At the HSE06 hybrid DFT level, Co at the Al position (Co<sub>Al</sub>) in alpha-Al<sub>2</sub>O<sub>3</sub> (charge -2, spin 1, about C3 symmetry, nucleus: O with 3 Al at 1.78 to 1.90 Å and 1 Co at 2.18 Å, 2.18 Å from the atom with the most spin, mean of 3 alike) shows an isotropic ¹⁷O hyperfine coupling a of -18.2 MHz, an axial ¹⁷O hyperfine coupling b (A∥ = a + 2b) of -2.90 MHz, a quadrupole coupling eQVzz/h of ¹⁷O of 2.64 MHz, a field-gradient asymmetry η of 0.60, a net spin on the atom (in its Voronoi cell) of 0.024 electrons and a net s spin on the atom (in its PAW sphere) of 0.004 electrons.
At the DD-PBE0 on HSE06 geometries level, Cl at the O position adjacent to C at the O position (Cl<sub>O</sub>–C<sub>O</sub>) in monoclinic ZrO<sub>2</sub> (P2<sub>1</sub>/c, No. 14) (charge -2, spin 1/2, on the O site with 4 Zr at a mean 2.21 Å and the O site with 3 Zr at a mean 2.09 Å, about C1 symmetry, nucleus: O with 4 Zr at 2.15 to 2.28 Å, 3.75 Å from the atom with the most spin) shows an isotropic ¹⁷O hyperfine coupling a of -0.63 MHz, an axial ¹⁷O hyperfine coupling b (A∥ = a + 2b) of -2.49 MHz and a net spin on the atom (in its Voronoi cell) of 0.024 electrons.